First-principles data

[r2SCAN+SOC] C1 Hf5 N4 in C2/m, (110) surface, 12.1 Å thick film (remark: doubtful: it includes the strain energy of another functional's geometry): surface energy = 2.76 J/m²
[DFT-HSE06] Cr1 N1 Nb1 in P4/nmm, (101) surface, 8.3 Å thick film: work function = 4.17 eV
[optB88-vdW] Bi1 Ga3 in P4mm, Sb-for-Bi substitution, 1/8 substitution (remark: doubtful: it includes the strain energy of another functional's geometry): substitution energy = 0.01 eV
[DFT-HSE06] TiNbNi2Zn2 in P-3m1, (10-10) surface, 14.7 Å film (remark: doubtful: it includes the strain energy of another functional's geometry): surface energy = 2.37 J/m²